DFT results

[HSE06+D3] La2CdSe4 [I-42d]: calculated least direct gap = 2.07 eV, density = 6.78 g/cm³, energy above competing phases = 61 meV/atom; vs lab value: La2CdSe4 (Th3P4 type, I-43d): density 6.5 g/cm³
[hybrid DFT (HSE06)] SnVF8 [Cmmm]: calculated least direct gap = 4.07 eV
[r²SCAN+rVV10] CsMoI4 [C2/m]: calculated least direct gap = 1.71 eV
[hybrid DFT (HSE06)] CsBaP7 [P21/m]: calculated least direct gap = 2.29 eV